Simulation summary

A (103) slab of tetragonal Pt₂Pd₂Co (space group I4/mmm, No. 139) (outermost layer Pd, subsurface Pt) was studied in DFT-r2SCAN, where its moment within spheres of topmost atoms (Pt) equals 0.34 μB and its moment within spheres of topmost atoms (Co) equals 2.29 μB.

A (101) slab of tetragonal CoFe₆Si (space group P4/mmm, No. 123) (outermost layer half a layer of Fe, subsurface 2 Fe and CoSi) was studied in DFT-r2SCAN, where its moment within spheres of topmost atoms (Fe) equals 2.88 μB and its moment within spheres of topmost atoms (Co) equals 1.97 μB.

A (021) slab of monoclinic W₂BaO₆ (space group C2/m, No. 12) (outermost layer 2 O, subsurface W) was studied in r2SCAN+U, where its moment within spheres of topmost atoms (W) equals 0.36 μB.

A (0001) slab of rhombohedral GdRbS₂ (space group R-3m, No. 166) (outermost layer half a layer of Rb, subsurface S) was studied in r2SCAN+rVV10, where its moment within spheres of topmost atoms (Gd) equals 6.96 μB.

Within DFT-r2SCAN, a (001) slab of monoclinic RuBa₂O₂Se₂ (space group C2/m, No. 12) (outermost layer BaSe, subsurface O) is found to have a moment within spheres of topmost atoms (Ru) of 1.14 μB.

Within DFT-r2SCAN, a (001) slab of orthorhombic Ga₂Co₃Mn (space group Cmmm, No. 65) (outermost layer half a layer of Co, subsurface MnGa₂) is found to have a moment within spheres of topmost atoms (Co) of 1.91 μB.

Within DFT-r2SCAN, a (110) slab of Cu3Au-type InNi₃ (outermost layer half a layer of Ni, subsurface NiIn) is found to have a moment within spheres of topmost atoms (Ni) of 0.58 μB.

The (001) surface of BaGd2O4 (space group Pnma) (ending in O over O and Ba) was studied in DFT-r2SCAN, where its moment within spheres of topmost atoms (Gd) equals 6.81 μB.